Computed values

PET-MAD-S 1.6 (machine-learned potential) predicts that a neutral vacant tellurium site (site 2 of 2) in Cd3S2Te (space group Cm, monoclinic) (relative to the pure elements, supercell of 36 atoms) has a defect formation enthalpy ΔHf of 2.44 eV. HSE06 predicts that tin on the silicon site (site 3 of 5) in Ge2Si5C5 (space group P3m1, trigonal) (1/20 substitution) has an energy of substitution of 0.81 eV. r²SCAN gives Fr3K2AgSb2 (space group R-3m) a conduction-band effective mass of 0.16 m_e. r²SCAN predicts that SrAu2SiSe4 (space group I222, orthorhombic) has a lattice constant a of 6.579 angstrom, a b of 7.744 angstrom, a lattice constant c of 8.437 angstrom, a density ρ of 6.378 g cm⁻³, a mean nearest-neighbour (NN) spacing of 2.446 angstrom and a smallest interatomic separation of 2.304 angstrom. PBEsol gives SrMg2CrN4(010) (space group Pmn21, orthorhombic) (film 11.2 angstroms in thickness) a valence band maximum below the vacuum level of 4.13 eV. r2SCAN+SOC predicts that the (100) surface of MgPt5Ag2 (space group I4/mmm) (7.9 Å film) (remark: doubtful: it includes the strain energy of another functional's geometry) has an E_surf of 1.73 J m-2. LDA gives Sr2IrNiO6(100) (space group I4/m, tetragonal) (film 5.5 angstroms in thickness) a density of states within about 0.2 eV of the Fermi energy of 0.642 states/eV per atom, a DOS spin polarization near EF of 15.93 % and a highest spin magnetic moment among all atomic sites of 0.785 Bohr magnetons. HSE06 gives IrCo4 (space group I4/mmm, tetragonal) (remark: doubtful: it includes the strain energy of another functional's geometry) a formation energy from the elements of -0.05 eV per atom. r2SCAN+D3(BJ) predicts that vanadium on the niobium site in NbS (space group P3m1, trigonal) (1/18 substitution) has an energy of substitution of 0.29 eV. EAM (force field) gives Au2Cu13 (space group P-1, triclinic) an atomic volume of 12.3 Å3/atom. rev-vdW-DF2 gives ruthenium on the tungsten site in tungstenite (WS2) (space group P63/mmc, hexagonal) (1/8 substitution) (remark: doubtful: the moment doesn't fit the electron count, so bands are partly filled on this k-mesh) a total spin magnetic moment of the cell of 0.906 Bohr magnetons and a highest spin magnetic moment among all atomic sites of 0.385 Bohr magnetons. r²SCAN predicts that Y3IrRhPtZn3 (space group P3) has a density of states within about 0.4 eV of the Fermi energy of 0.533 states/eV per atom. DD-RSH-CAM gives a neutral vacant sodium site (site 4 of 4) in Na4FeO3 (space group Cc, monoclinic) (32-atom supercell) a highest spin magnetic moment among all atomic sites of 3.718 Bohr magnetons. r²SCAN gives SrAuAs (space group P-6m2) a formation energy from the elements of -1.06 eV per atom. r2SCAN+SOC gives Cu2HfS2Se(001) (space group C2/m, monoclinic) (film 13.3 angstroms in thickness) an electron affinity of 3.70 eV. MS-PBEl gives SnGe11 (space group Pm, monoclinic) a density of states within about 0.4 eV of the Fermi energy of 0.048 states/eV per atom. MS-B86bl gives lead on the vanadium site in VPd3 (space group Pm-3m, cubic) (1/8 substitution) (remark: not the ground state; doubtful: it includes the strain energy of another functional's geometry) an energy of substitution of 0.22 eV. r²SCAN predicts that Sr2HfS4 (space group Pbam, orthorhombic) has a conduction-band effective mass of 0.59 m_e. rVV10 predicts that antimony on the selenium site (site 4 of 7) in ordered Hf0.4Zr0.6Se1.4Te0.6 (space group P1, triclinic) (1/14 substitution) has an energy of substitution of 2.12 eV. HSE06 gives TaTi2Fe (space group Ama2) a density of states within about 0.4 eV of the Fermi energy of 0.581 states/eV per atom. r²SCAN gives a neutral vacant tin site in Hf6RhSn2 (space group P-62m, hexagonal) (27-atom supercell) a density of states within about 0.4 eV of the Fermi energy of 0.804 states/eV per atom. r2SCAN+D3(BJ) gives Hg2ZnO3(100) (space group Cmc21, orthorhombic) (film 15.8 angstroms in thickness) an electron affinity of 5.13 eV. PET-OMat-S (machine-learned potential) predicts that a neutral vacant silicon site (site 1 of 2) in TiSi3C4 (space group Amm2, orthorhombic) (relative to the pure elements, supercell of 64 atoms) has a defect formation enthalpy ΔHf of 2.90 eV. MACE-MPA-0+D3(BJ) (machine-learned potential) predicts that AlNbO4 (space group P2/c, monoclinic) has a formation energy from the elements of -2.94 eV per atom. r²SCAN gives manganese on the iron site (site 1 of 2) in TaFe2Pt (space group I-4m2, tetragonal) (1/18 substitution) a density of states within about 0.4 eV of the Fermi energy of 0.622 states/eV per atom, a DOS spin polarization near EF of -51.29 %, a total spin magnetic moment of the cell of 38.62 Bohr magnetons and a highest spin magnetic moment among all atomic sites of 3.370 Bohr magnetons. WC predicts that scandium on the zirconium site in AgFeZr2F11 (space group C2/m, monoclinic) (1/4 substitution) (remark: doubtful) has a computed largest gap near EF of 0.913 eV. r²SCAN predicts that tin on the aluminum site (site 1 of 2) in TiPd4Al3 (space group R-3m, rhombohedral) (1/12 substitution) has a density of states within about 0.4 eV of the Fermi energy of 0.493 states/eV per atom. r²SCAN predicts that a neutral native phosphorus interstitial in Ni12P5 (space group P-1, triclinic) (34-atom simulation cell, P-rich chemical potentials) has a defect formation enthalpy ΔHf of 2.54 eV. r²SCAN predicts that Pb3SeTe2(010) (space group Pmmn, orthorhombic) (film 9.5 angstroms in thickness) has an electron affinity of 3.62 eV. MACE-MPA-0 (machine-learned potential) predicts that a neutral palladium-on-copper antisite defect (site 2 of 2) in YPd6Cu6 (space group C2/m, monoclinic) (relative to the pure elements, supercell of 26 atoms) has a defect formation enthalpy ΔHf of 0.18 eV. r²SCAN predicts that Hf substituting for Nb in TiNb2Mo3 (space group P4/mmm) (1 in 8) has an energy of substitution of 0.46 eV. HSE06 predicts that BeNa2SiSe4 (space group I-4, tetragonal) has an orientationally averaged effective hole mass (harmonic average) of 0.530 m_e.